At the PBEsol on HSE06 geometries level, the complex formed by a substitutional germanium impurity at the silicon site and a vacant silicon site (GeSi–VSi) in β-Si3N4 in P6_3/m (charge -1, spin 1/2, about C1 symmetry, nucleus: N with 1 N at 1.48 Å, 1 Si at 1.76 Å and 1 Ge at 1.80 Å, part of the defect, 4.04 Å from the atom with the most spin) (remark: the sign means little, as η is near 1) shows a ¹⁴N nuclear quadrupole coupling constant of -6.54 MHz.